Computed values

ScAg₂AsSe₄ [#74] by PBEsol → volume 20.8 Å³ per atom